First-principles data

La2AlGaO6 (P4/mmm), 1 + 1 superlattice by PBE → conduction-band effective mass 0.56 m_e
H2CaCdO2Cl2 (P3m1), 3 + 3 superlattice by r²SCAN → conduction-band effective mass 0.53 m_e